First-principles data

We ran r2SCAN on Ga6AlN3As4 (R3m, No. 160) (at the lattice parameters of Ga6AlN3P4) and found that its average nearest-neighbor distance ⟨d_NN⟩ is 2.096 angstrom and its average of the 4 shortest interatomic distances from the As site is 2.311 angstrom.
We ran r2SCAN on NaAg2AlCl6 (R3, No. 146) (+2.4% equibiaxial strain in (10-10), other strain components zero) and found that its average nearest-neighbor distance ⟨d_NN⟩ is 2.449 angstrom, its d_min(Ag–first shell) is 2.632 angstrom and its largest Ag–ligand distance in the first coordination shell is 3.046 angstrom.
We ran r2SCAN on Ca3NbFe2S9 (P-3m1) (on the lattice of Sr3NbFe2S9) and found that its average nearest-neighbor distance ⟨d_NN⟩ is 2.501 angstrom and its average of the 12 shortest interatomic distances from the Ca site is 3.372 angstrom.
When Ba6Ni5O15 (R32, No. 155) (+2% equibiaxial strain in (10-10), other strain components zero) is calculated with r2SCAN, the average nearest-neighbor distance ⟨d_NN⟩ is 2.056 angstrom, the d_min(Ni–first shell) is 1.847 angstrom and the largest Ni–ligand distance in the first coordination shell is 2.177 angstrom.
When MnAlB (Cmmm, No. 65) (at the lattice parameters of MnGaB) is calculated with r2SCAN, the average nearest-neighbor distance ⟨d_NN⟩ is 2.040 angstrom and the average of the 10 shortest interatomic distances from the Al site is 2.655 angstrom.
We ran PBEsol on FeCo4Ni2 (R3m) (-1.5% biaxial strain in the (0001) plane, other dimensions held) and found that its average nearest-neighbor distance ⟨d_NN⟩ is 2.413 angstrom, its d_min(Ni–first shell) is 2.413 angstrom and its largest Ni–ligand distance in the first coordination shell is 2.452 angstrom.
When orthorhombic Bi2Se3 (Pnma, No. 62) (under +2.25% shear between [010] and [001]) is calculated with r2SCAN, the average nearest-neighbor distance ⟨d_NN⟩ is 2.766 angstrom, the d_min(Se–first shell) is 2.714 angstrom and the largest Se–ligand distance in the first coordination shell is 3.256 angstrom.
We ran HSE06 on Bi2WO6 (Aea2) (-4.5% biaxial strain in the (001) plane, other dimensions held) and found that its average nearest-neighbor distance ⟨d_NN⟩ is 1.968 angstrom, its d_min(O–first shell) is 1.784 angstrom and its largest O–ligand distance in the first coordination shell is 2.772 angstrom.
We ran PBEsol on BaCrS2 (P4/nmm, No. 129) (up-up-down-down magnetic structure) and found that its average nearest-neighbor distance ⟨d_NN⟩ is 2.539 angstrom.
We ran r2SCAN on Pb2SnNb3O9 (Cmmm, No. 65) (under +3.38% shear between [100] and [001]) and found that its average nearest-neighbor distance ⟨d_NN⟩ is 2.186 angstrom, its d_min(Sn–first shell) is 2.834 angstrom and its largest Sn–ligand distance in the first coordination shell is 2.900 angstrom.
We ran r2SCAN on MgAg2Zn (P4/mmm, No. 123) (remark: doubtful: the k-mesh, or the interpolation on it, may be too coarse) and found that its average nearest-neighbor distance ⟨d_NN⟩ is 2.811 angstrom, its lattice parameter a is 4.267 angstrom and its cell length c is 3.661 angstrom.
We ran PBEsol on inverse spinel Mg2TiO4 (Imma, No. 74) (+3% equibiaxial strain in (001), other strain components zero) and found that its average nearest-neighbor distance ⟨d_NN⟩ is 1.996 angstrom, its d_min(Ti–first shell) is 1.932 angstrom and its largest Ti–ligand distance in the first coordination shell is 2.036 angstrom.
We ran r2SCAN on Cr2GaC MAX phase (P63/mmc) (+3% uniaxial strain along [0001], other dimensions held) and found that its average nearest-neighbor distance ⟨d_NN⟩ is 2.147 angstrom, its d_min(Cr–first shell) is 1.968 angstrom and its largest Cr–ligand distance in the first coordination shell is 1.968 angstrom.
When Ca3FeRuO8 (R3m, No. 160) (at the lattice parameters of Ba3FeRuO8) is calculated with r2SCAN, the average nearest-neighbor distance ⟨d_NN⟩ is 1.921 angstrom and the average first-shell bond length around the Ca site is 2.852 angstrom.
We ran PBEsol on Co3Pd5 (P4/mmm, No. 123) (+3% equibiaxial strain in (001), other strain components zero) and found that its average nearest-neighbor distance ⟨d_NN⟩ is 2.616 angstrom, its d_min(Pd–first shell) is 2.603 angstrom and its largest Pd–ligand distance in the first coordination shell is 2.852 angstrom.
When BaSrPb4O6 (Amm2, No. 38) (at the lattice parameters of BaSrSn4O6) is calculated with HSE06, the average nearest-neighbor distance ⟨d_NN⟩ is 2.245 angstrom and the average of the 3 shortest interatomic distances from the Pb site is 2.190 angstrom.
We ran r2SCAN on RuW3Ni2Ag2Al8 (Fmmm) (on the lattice of RuW3Ni2Cu2Al8) and found that its average nearest-neighbor distance ⟨d_NN⟩ is 2.513 angstrom and its average of the 14 shortest interatomic distances from the Ag site is 2.806 angstrom.
We ran r2SCAN on TaNb3As4 (Cm, No. 8) (at the lattice parameters of TaNb3P4) and found that its average nearest-neighbor distance ⟨d_NN⟩ is 2.538 angstrom and its average of the 6 shortest interatomic distances from the As site is 2.539 angstrom.
When Al2IrCrO8 (Cmmm, No. 65) (at the lattice parameters of Sc2IrCrO8) is calculated with r2SCAN, the average nearest-neighbor distance ⟨d_NN⟩ is 1.979 angstrom and the average of the 6 shortest interatomic distances from the Al site is 2.024 angstrom.
We ran r2SCAN+D3(BJ) on AgSb2F12 (P-1, No. 2) (+1.6% equibiaxial strain in (001), other strain components zero) and found that its average nearest-neighbor distance ⟨d_NN⟩ is 1.913 angstrom, its d_min(Ag–first shell) is 2.114 angstrom and its largest Ag–ligand distance in the first coordination shell is 2.147 angstrom.
We ran HSE06 on Mg2Cd4Se5S (P1, No. 1) (at the lattice parameters of Mg2Hg4Se5S) and found that its average nearest-neighbor distance ⟨d_NN⟩ is 2.575 angstrom and its average of the 4 shortest interatomic distances from the Cd site is 2.647 angstrom.
We ran PBEsol on Fe6CoMn2Ni3 (P4mm) (on the lattice of Fe6CoPt2Ni3) (remark: doubtful) and found that its average nearest-neighbor distance ⟨d_NN⟩ is 2.506 angstrom and its average of the 12 shortest interatomic distances from the Mn site is 2.577 angstrom.
We ran r2SCAN on Zr6N (P-31m) (+1% uniaxial strain along [11-20], other dimensions held) and found that its average nearest-neighbor distance ⟨d_NN⟩ is 2.261 angstrom, its d_min(Zr–first shell) is 2.258 angstrom and its largest Zr–ligand distance in the first coordination shell is 2.269 angstrom.
We ran r2SCAN on TaTiSi (P-62m) (on the lattice of TaMoSi) and found that its average nearest-neighbor distance ⟨d_NN⟩ is 2.555 angstrom and its average of the 4 shortest interatomic distances from the Ti site is 2.522 angstrom.
We ran PBEsol on VSe (Cmcm, No. 63) (under uniaxial strain of +3% in the [010] direction, other dimensions fixed) and found that its average nearest-neighbor distance ⟨d_NN⟩ is 2.584 angstrom, its d_min(V–first shell) is 2.584 angstrom and its largest V–ligand distance in the first coordination shell is 2.591 angstrom.
We ran r2SCAN+D3(BJ) on C12H14N4O6Hg (P-1, No. 2) (at the lattice parameters of C12H14N4O6Zn) and found that its average nearest-neighbor distance ⟨d_NN⟩ is 1.180 angstrom and its average of the 6 shortest interatomic distances from the Hg site is 2.402 angstrom.
When SrZn3Ga (I4mm, No. 107) (+1.5% equibiaxial strain in (110), other strain components zero) is calculated with r2SCAN, the average nearest-neighbor distance ⟨d_NN⟩ is 2.740 angstrom, the d_min(Ga–first shell) is 2.587 angstrom and the largest Ga–ligand distance in the first coordination shell is 2.614 angstrom.
When CePt2Zn3 (P6/mmm, No. 191) (-3% equibiaxial strain in (0001), other strain components zero) is calculated with PBEsol, the average nearest-neighbor distance ⟨d_NN⟩ is 2.634 angstrom, the d_min(Zn–first shell) is 2.553 angstrom and the largest Zn–ligand distance in the first coordination shell is 2.598 angstrom.
We ran r2SCAN on BaSrGe2Se4 (P2/m, No. 10) (at the lattice parameters of BaSrSn2Se4) and found that its average nearest-neighbor distance ⟨d_NN⟩ is 3.065 angstrom and its average of the 6 shortest interatomic distances from the Ge site is 3.025 angstrom.
When W3Mo2 (Fmmm) (+1.5% uniaxial strain along [001], other dimensions held) is calculated with r2SCAN, the average nearest-neighbor distance ⟨d_NN⟩ is 2.747 angstrom, the d_min(W–first shell) is 2.747 angstrom and the largest W–ligand distance in the first coordination shell is 2.766 angstrom.
We ran r2SCAN on TlAlPAs (Cm, No. 8) (at the lattice parameters of InAlPAs) and found that its average nearest-neighbor distance ⟨d_NN⟩ is 2.425 angstrom and its average of the 4 shortest interatomic distances from the Tl site is 2.615 angstrom.
We ran r2SCAN on SnGe5SeTe5 (Cm, No. 8) (under uniaxial strain of +3% in the [001] direction, other dimensions fixed) and found that its average nearest-neighbor distance ⟨d_NN⟩ is 2.788 angstrom, its d_min(Sn–first shell) is 2.825 angstrom and its largest Sn–ligand distance in the first coordination shell is 3.417 angstrom.